When tetragonal IrO4Ru (space group I41md, no. 109) is calculated with optPBE-vdW (remark: doubtful: it includes the strain energy of another functional's geometry), the formation energy is -1.11 eV/atom.

We ran SCAN+rVV10 on sodium on the niobium site (Na_Nb) in trigonal niobium(II) sulfide (space group P3m1, no. 156) (1 out of 18) (remark: doubtful: it includes the strain energy of another functional's geometry) and found that its substitution energy is -0.36 eV.

We ran DFT (r2SCAN) on trigonal Au2Ca3Sb4Zn2 (space group P-3m1, no. 164) and found that its lattice constant a is 4.586 Å and its lattice constant c is 15.55 Å.

We ran DFT (r2SCAN) on the (11-20) surface of Ti3Cu4Al2 (space group P-3m1) (6.4 Å film) and found that its surface energy is 1.83 J/m2.